First-principles data

## rearranged NH₂/NH-functionalized a-Si₃N₄ surface, one impact of a neutral 50 eV Ar atom, incident along the normal, on a line that passes 1.32 Å from N 3.1 Å below the top and 1.86 Å from N 2.8 Å below the top, slab at 0 K, at the moment of the greatest force on the projectile
DFT-r2SCAN results
remark: not checked against measurements; one trajectory, not a mean; a learned potential made the glass
potential energy (relative to the slab at rest and the projectile far away): 25.77 eV

## bare Si(100), with buckled dimers (p(2×2)), C atom (in C5H5; bonded to H and 2 C; C-C 1.42 Å) of the adsorbed product of the step MgCp2 → Mg(C5H5)* + C5H5*, coverage 0.85 per nm²
r²SCAN on r²SCAN+rVV10 geometries results
remark: the product may have lower forms
Bader charge of C (ground state): -0.04 e

## adsorbed Mo(C₆H₆)₂ on Mo(321) with preadsorbed O at 10.8 atoms/nm², 1.67 nm² cell
optB88-vdW//rev-vdW-DF2 results
remark: the same calculation in rev-vdW-DF2 missed its lab check on clean surfaces; includes a transfer of charge that depends on the cell, and is probably overstated; an adsorbed state may be short-lived; it may split as it lands; an adsorbate's ring lies on the surface, and has nearly left its metal; it binds differently on the clean surface
change in adsorption energy from the clean surface (positive if weaker): 3.31 eV

## Zr at the coincidence interface of Ir(111) with Ti-terminated TiN(111), one solute atom per 1.02 nm², matched at 16:13 surface cells, rotated by 13.9°, TiN strained by 0.8% and 0.8%
DFT-r2SCAN results
remark: not checked against measurements; an idealized interface, with no sites tried inside the TiN
segregation energy from a substitutional site in bulk Ir (negative if bound) (most stable site): 0.02 eV

## gas-phase reaction RhF6 → RhF5 + F
a collision-limit estimate on CCSD(T)//PBE0-D3(BJ) with Lindemann falloff results
remark: not checked against measurements; the program warned about an electronic state
log10 of an upper bound on the rate constant in s⁻¹ (300 °C, in 100 Pa of N2): 0.7

## rs-GaN with 8.33 cation% Mg and 4.17 cation% Ta, stress-free, one quasi-random Ga42Mg4Ta2N48 cell
DFT (LDA) results
remark: not checked against measurements
lattice constant a: 4.206 Å

## cobalt (Co) (space group Fm3̄m), [011] step on the (100) surface, unreconstructed, one layer high, from the vicinal (11 -1 1) surface with terraces 13.5 Å wide
LDA on rescaled PBEsol geometries results
remark: the same calculation in r2SCAN+rVV10 missed its lab check
step formation energy per period: 214 meV
step formation energy per length: 88.2 meV/Å

## Re on Ru's site in amorphous Ru70Ta30, mean over sites
DFT-r2SCAN results
remark: a learned potential made the glass
Bader charge of Re: -0.17 e
Bader volume of Re: 15.9 Å³
magnetic moment of Re: 0 μB
distance from Re to its nearest atom: 2.50 Å